Computed values

Measurements on CdGeO3 (diopside type, C2/c) find a density of 5.7 g/cm³ (direct density measurement). Calculations on CdGeO3 ilmenite (space group R-3) with optB86b-vdW yield a theoretical density of 6.73 g cm⁻³ and an energy relative to competing phases of 3 meV per atom.
With r²SCAN, we obtain for VRh2 (space group Cmcm) a theoretical density of 10.47 g cm⁻³, an energy relative to competing phases of 72 meV per atom, an E_coh of 5.54 eV atom⁻¹ and a Fermi-level density of states of 0.66 per eV per atom.
With r²SCAN, we obtain for Mn2Te3O8 (space group C2/c) a theoretical density of 5.06 g cm⁻³, an energy relative to competing phases of 25 meV per atom and an E_coh of 4.17 eV atom⁻¹.
With r²SCAN, we obtain for Ni4Si (space group I4/m) a theoretical density of 8.37 g cm⁻³, an energy relative to competing phases of 57 meV per atom, an E_coh of 4.95 eV atom⁻¹ and a Fermi-level density of states of 0.88 per eV per atom.
With r²SCAN, we obtain for ordered Hf1.5Ti0.5N (space group Amm2) a theoretical density of 11.59 g cm⁻³, an energy relative to competing phases of 35 meV per atom, an E_coh of 6.91 eV atom⁻¹ and a Fermi-level density of states of 0.42 per eV per atom.
With optB86b-vdW, we obtain for Pb6S5 (space group C2/m) a theoretical density of 7.71 g cm⁻³, an energy relative to competing phases of 94 meV per atom and a Fermi-level density of states of 0.07 per eV per atom.
Calculations on AcPt2Zn4 (space group P4_2/mnm) with r²SCAN yield a theoretical density of 11.44 g cm⁻³, an energy relative to competing phases of -34 meV per atom, an E_coh of 3.69 eV atom⁻¹ and a Fermi-level density of states of 0.39 per eV per atom.
With r2SCAN+rVV10, we obtain for PrMo2Si2C (space group P4/mmm) a theoretical density of 6.90 g cm⁻³, an energy relative to competing phases of -7 meV per atom and a Fermi-level density of states of 0.45 per eV per atom.